formula	space group	case	theory	remark	result
Na2ZnGeO4	Pc	neutral Na vacancy (site 2 of 2), 32-atom cell	r2SCAN meta-GGA	-	mean outward shift of the defect site's first shell of neighbours 0.130 Å; largest shift of a host atom 0.201 Å
Ca4PtAu(101)	P4/mmm	16.2 Å film	HSE06 hybrid DFT	doubtful: it includes the strain energy of another functional's geometry	surface energy 0.44 J/m2
BaSrMgIn(110)	F-43m	5.8 Å film	HSE06 hybrid DFT	-	work function 2.55 eV
CdHg4Se2S3	C2	-	DFT-LDA	doubtful: it includes the strain energy of another functional's geometry	energy of mixing from CdHg4Se5 and CdHg4S5 in the I-4 structure 3.092 meV/atom
LiBa2CuP2	P-6m2	(11-20) surface, 6.4 Å film	DFT-LDA	-	ionization potential 3.13 eV
La2NiGa8	Cmmm	Zn(Ga) (site 2 of 3), 1 in 24	BEEF-vdW	-	density of states within about 0.4 eV of the Fermi level 0.424 states/eV per atom
Hf2MoN3	P-6m2	-	r2SCAN+SOC	-	density of states within about 0.4 eV of the Fermi level 0.516 states/eV per atom
τ-MnAl	-	Ta(Mn), 1 in 16	r2SCAN meta-GGA	-	density of states within about 0.4 eV of the Fermi level 0.529 states/eV per atom; spin polarisation near the Fermi level -32.52 %; largest spin moment on one atom 3.083 μB
Ge3Si4C3	Cm	-	OFR2	-	density of states within about 0.4 eV of the Fermi level 0.099 states/eV per atom
Au3Ag4(001)	C2/m	12.5 Å film	HSE06 hybrid DFT	-	work function 4.38 eV
Tl5BiTe4	C2/m	(010) surface, 9.0 Å film	HSE06 hybrid DFT	-	mean distance to the nearest neighbour 3.108 Å; distance between the film's outermost nuclei 7.488 Å; shortest distance between two atoms 2.874 Å
Zr3Co2In3	P31m	neutral v(Co), 24-atom cell	r2SCAN meta-GGA	-	density of states within about 0.4 eV of the Fermi level 0.579 states/eV per atom
CdCN2	R-3m	As substituting for N, 1 in 16	r2SCAN meta-GGA	-	lattice constant a 3.634 Å; lattice constant c 14.72 Å; mean distance from the doped site to its nearest neighbour 1.762 Å; change in volume per atom 6.198 %
Fe8N	-	(101) film, about 8 Å thick, with Mn for the outermost Fe	HSE06 hybrid DFT	doubtful: the result may have an error that comes from the set-up or the analysis	largest spin moment on one atom 3.556 μB
SrZrPI(11-20)	R3m	8.1 Å film	HSE12	doubtful	ionization potential 2.36 eV
La8As3PSe4	R-3m	-	r2SCAN meta-GGA	-	density of states within about 0.4 eV of the Fermi level 0.421 states/eV per atom